Simulation summary

[HSE06-D3(BJ)//r2SCAN+rVV10 with a CCSD(T) cluster correction] H-passivated Si(001)-2×1, reaction Si(SiH3)4(g) + H* → Si(SiH3)3* + SiH4(g) (exchange with a surface group; the two bonds swap partners) at a surface Si atom, simulation box cross-sectional area: 2.36 nm2 (remark: not checked against measurements): barrier height ΔE‡ referenced to the adsorbed reactant state = 2.90 eV, energy of the transition state with respect to the infinitely separated reactants = 2.19 eV, reverse barrier height measured from the adsorbed product state = 3.03 eV, overall barrier height including desorption, max(E_j − E_i) over all states i and later states j = 2.90 eV
[PBE0-D3(BJ) on r2SCAN+rVV10 geometries] GeSe with an amorphous structure, reaction Ge-Ge + NH3 → Ge-NH2 + H-Ge of one molecule with one Ge-Ge bond, average of 3 typical bonds (remark: barely checked against measurements; a learned potential made the glass; probably about 0.2 eV too low, to judge by coupled cluster on molecules; many such bonds gave no path; at some sites the attacked bond doesn't fully break; at some sites it includes the molecule's move from another atom, where it may react more easily): activation barrier ΔE‡ referenced to the molecule's most stable precursor state at the bond = 2.11 eV
[RPBE//r2SCAN+rVV10] hydroxylated TiO₂ (anatase) (001), 4.7 terminal OH/nm^2, reaction O-H* + O-Ti(OEt)3* → (O)2Ti(OEt)2* + EtOH (later ligand exchange; following O-H* + Ti(OEt)4 → O-Ti(OEt)3* + EtOH; the grafted Ti is bonded to one O and one OH of the surface), slab model with a 1.28 nm² lateral cell (remark: r2SCAN+rVV10 missed its lab check on barriers; a higher saddle may lie on the way; a lower path may exist): ΔE‡ = 0.02 eV, reverse reaction barrier relative to the adsorbed product state = 0.33 eV, energetic span δE, max(E_j − E_i) with state j after state i, desorption included = 0.02 eV
[RPBE//r2SCAN+rVV10] Si₀.₅Ge₀.₅(100)-2×1 with one H saturating the dangling bond of each dimer atom, etch step (*Ge)2(*GeH)Si(OH) + H2O(g) → (*Ge)2Si(OH)2 + *GeH2 (H2O breaking the Si-Ge dimer bond), attack on the 2.46 Å bond of the Si with pre-reaction bonds to O (1.66 Å) and Ge (2.39, 2.39, 2.46 Å), in a cell of 1.22 nm² (remark: r2SCAN+rVV10 missed its lab check on barriers; one random arrangement of the alloy): ΔE‡ relative to the adsorbed reactants = 1.42 eV
[HSE06-D3(BJ)//r2SCAN+rVV10] otherwise pristine AlN(10-10) surface, reaction GaCl2* + H* → GaCl* + HCl(g) (elimination from an adsorbed fragment; the group's Cl leaves with the other site's H) at two bonded surface atoms (Al-H and N-GaCl2), simulation box cross-sectional area: 1.23 nm2 (remark: not checked against measurements; the products lie above the transition state; the saddle covers only part of the step; the surface rearranged as it relaxed): reaction barrier = 0.12 eV, overall barrier height including desorption, max(E_j − E_i) over all states i and later states j = 2.24 eV
[rev-vdW-DF2//r2SCAN+rVV10] bare tetragonal SrTiO3(001), SrO-ended, etch step SF4(g) → F (on 2 Sr) + F (on 3 Sr and 1 Ti) + SF2 (on 2 O and 2 Sr), with the surface's Ti-O, Sr-O and Sr-O parted (SF4 breaking its S-F bond), 1.21 nm² cell (remark: not checked against measurements; the path starts from an adduct; the saddle covers only a later part of the step): reaction barrier with respect to the path's starting point = 0.02 eV, E_TS relative to the separated reactants = -2.71 eV
[HSE06-D3(BJ)//r2SCAN+rVV10 with a ωB97M-V cluster correction] Ge(100)-(2×1):H with one H per dimer atom, etch step (*Ge)2(*GeH)GeH + HCl(g) → (*Ge)2GeHCl + *GeH2 (HCl breaking the Ge-Ge dimer bond), simulation box with 1.28 nm² in-plane area (remark: r2SCAN+rVV10 missed its lab check on barriers; a lower path may exist): ΔE‡ relative to the adsorbed reactants = 1.67 eV, overall reaction barrier, taken as the greatest climb from any state to one after it = 1.67 eV
[HSE06-D3(BJ)//r2SCAN+rVV10 with a ωB97M-V cluster correction] otherwise H-covered diamond(110) surface, reaction C2H2(g) → C2H2* (addition to dangling bonds; one C atom bonds to the bare site) at a bare C atom, with H bonded to a neighboring C, cell area 1.07 nm² (remark: r2SCAN+rVV10 missed its lab check on barriers): barrier height ΔE‡ referenced to the adsorbed reactant state = 0.69 eV, energy of the transition state with respect to the infinitely separated reactants = 0.45 eV, reverse activation energy = 0.89 eV, overall E_a (max. rise from any state to a later state) = 0.69 eV